Computed values

compound & symmetry & theory & spin polarisation of the electronic states near the Fermi level [%] & largest local magnetic moment (spin contribution) [μB] \\
\hline
HfCo$_{2}$Sn & Pm$\bar{3}$m & MS-B86bl & 63.83 & 1.158 \\
SrCa$_{2}$Ni$_{9}$ & R$\bar{3}$m & WC & -28.70 & 0.333 \\